crystal & space group & case & theory & remark & result \\
\hline
NbVNi4 & Cmmm & - & SG4 & doubtful: the cell and its end members may not have kept one structure & enthalpy of mixing ΔH_mix from the I4/mmm end members NbNi2 and VNi2 17.46 meV/atom \\
MgAg2GeS4 & I-4 & - & MACE-MPA-0 (machine-learned potential) & - & modulus of rigidity (Hill average) 14.36 GPa; isotropic Young's modulus in the Voigt–Reuss–Hill (VRH) scheme 39.46 GPa; C11 63.80 GPa; C12 48.48 GPa; C13 46.04 GPa; C33 60.99 GPa \\
Ti3Nb3Ir2 & Pmm2 & - & SevenNet-0 (machine-learned potential) & - & incompressibility 202 GPa \\
NbWB2 & Pmc21 & - & PBEsol & - & mean atomic volume 10.7 A^3/atom \\
TiMnSn2O8 & Immm & - & r²SCAN & - & min. optical phonon freq. at Γ (imag. as negative) 100.5 1/cm \\
Mg2CdZn3Te6 & P3m1 & - & HSE06 & - & calculated energy band gap 2.09 eV \\
Ir3Cu & P4/mmm & - & HSE06 & - & enthalpy of formation 0.10 eV per atom \\
Mg3Cu3In & R-3m & - & LDA & - & enthalpy of formation -0.03 eV per atom \\
SrIrRhO6 & P312 & - & PBEsol & - & density 6.494 g cm⁻³; mean NN distance 1.996 Å; a 5.234 Å; cell parameter along the c axis 5.159 Å; ⟨d⟩ from the Sr site to its 6 NNs 2.513 Å \\
Cu2ZnGeTeS3 & Cm & - & HSE06 & - & enthalpy of formation -0.48 eV per atom \\
YCdCu & I4mm & on the lattice of YAgCu & PBEsol & - & density of states N(E) averaged over approximately E_F ± 0.2 eV 0.554 states/eV per atom; Fermi velocity averaged over the Fermi surface 3.963 10⁵ m/s; unscreened plasma energy averaged over polarisation directions 4.094 eV; ħω_p,ab 4.222 eV; c-axis Drude plasma frequency 3.826 eV; direction-averaged ρλ 14.94 10⁻¹⁶ Ω m² \\
titanium orthosilicate & I-4 & +1.5% biaxial strain in the (001) plane & LDA & - & total energy per atom referenced to zero strain 2.285 meV/atom; mean in-plane stress σ_∥ (positive = tensile) 1.276 GPa \\
full-Heusler MnCo2Al & - & - & HISS & doubtful; without LO-TO splitting & top zone-centre optical mode 286 1/cm \\
MgHfPd2 & Fm-3m & +2% biaxial strain in the (111) plane & r²SCAN & without LO-TO splitting & top zone-centre optical mode 273 1/cm \\
Al3Ga2PAs4 & Imm2 & - & r²SCAN & - & min. optical phonon freq. at Γ (imag. as negative) 71.05 1/cm \\
CaScPt2Al & I-4m2 & - & r²SCAN & - & enthalpy of formation -1.12 eV per atom \\
Cd3HgTe4 & R3m & at 0.5 GPa & HSE06 & without LO-TO splitting & top zone-centre optical mode 157 1/cm \\
LuLi5F8 & I-4m2 & - & HSE06 & doubtful: two programs disagree under PBEsol & calculated energy band gap 9.99 eV \\
ScTiFe4 & F-43m & - & BEEF-vdW & doubtful & magnetic moment per atom 1.01 Bohr magnetons per atom \\
MoSiB4 & Immm & on the lattice of MoAlB4 & LDA & - & density of states N(E) averaged over approximately E_F ± 0.2 eV 0.260 states/eV per atom \\
TiVC & P21/m & - & GAM & - & density of states N(E) averaged over approximately E_F ± 0.2 eV 0.775 states/eV per atom \\
SrCaLa4In2N2 & I4/mmm & +3.6% uniaxial strain along [110] & r²SCAN & - & average Poisson strain -0.823 % \\
In2B5Sb7 & R3m & - & MACE-MPA-0 (machine-learned potential) & - & C11 110.5 GPa; C12 52.75 GPa; C13 37.11 GPa; C33 73.25 GPa; C44 -17.83 GPa \\
Al2InGa2As5 & Cm & - & PET-OMAD-S+D3(BJ) (machine-learned potential) & without LO-TO splitting & top zone-centre optical mode 362 1/cm \\